Crystal	Symmetry	Functional	Result
CdIn₂SiAs₄	I-42m, tetragonal	GW (G0W0 from r2SCAN)	calculated least direct gap 1.00 eV; quasiparticle weight at valence top 0.75; quasiparticle weight at conduction bottom 0.77; calculated band gap with spin-orbit coupling 0.92 eV; calculated least direct gap with spin-orbit coupling 0.92 eV
MnCo₂ZnN	P4/mmm, tetragonal	r²SCAN	colour CIELAB (L*) 72; colour CIELAB (a*) 4; colour CIELAB (b*) 5; colour CIELAB (C*) 6
K₂DyBiSe₄	P2/m, monoclinic	r2SCAN+rVV10	hole mass (at 2° from a) 0.50 m_e; hole mass (along b) 2.2 m_e; hole mass (at 2° from the normal to the ab plane) 7.8 m_e
K₂NpSe₃	C2/m, monoclinic	r2SCAN+rVV10	electron density of states mass 24 m_e; effective density of conduction states at 300 K 2.9e+21 per cm³; distance to the next conduction band of its spin 0.00 eV; hole mass 6.6 m_e; hole density of states mass 13 m_e; effective density of valence states at 300 K 1.1e+21 per cm³